First-principles data

beta-tin Si in I41/amd, (110) surface, 8.5 Å film by SCC-DFTB (tight binding) (remark: doubtful: the k-mesh, or the interpolation on it, may be too coarse) → mean density of states in a window of roughly ±0.2 eV centred on EF 0.393 states/eV per atom
Al in Fm-3m, (111) surface, 14.0 Å film by PBE → mean density of states in a window of roughly ±0.2 eV centred on EF 0.470 states/eV per atom